Computed values

BEEF-vdW on rescaled rev-vdW-DF2 geometries predicts that interstitial O in the subsurface of Si-terminated ZrSi₂(021) (axes c < a < b, 1.6 O atoms/nm², most stable site up to 2.58 Å deep) (remark: the same calculation in rev-vdW-DF2 missed its lab check on pure metals) has an E_abs (O reference: H₂O(g) − H₂(g), exothermic if < 0) of 0.54 eV and an energy relative to the adsorbed state O* of 1.92 eV.
r2SCAN+rVV10 predicts that the band of the symmetric C-H stretch of CH3 bonded to N (one mode per cell) at the reacting site after the step O-H* + Hf(NMe2)4 → O-Hf(NMe2)3* + HNMe2 on hydroxylated MgO(111), with 13.1 bridging OH per nm² (0.9 nm² cell) (remark: such values missed their lab check in r2SCAN+rVV10; the product may have lower forms) has a harmonic frequency ω of 2906 cm-1, a ν_anh (Morse estimate) of 2778 cm-1 and a harmonic frequency ω of the deuterated analog (D for H) of 2090 cm-1.
r2SCAN+rVV10 predicts that a single Ni adatom on bare WC(0001), ending in W (remark: this method missed its lab check on barriers) has an adatom migration barrier for hopping in the most favourable direction of 0.376 eV.
GGA-PBEsol gives diffusion of the W self-interstitial along the (103)[010] symmetric tilt grain boundary in C11b WSi2 (remark: not checked against measurements; a path might leave an antisite behind; may depend on the cell's width) a migration barrier along [3̄01] of 3.84 eV, a lowest-direction migration energy relative to bulk of 0.65 eV and a migration barrier in the easiest direction minus the bulk's, plus the segregation energy of -2.59 eV.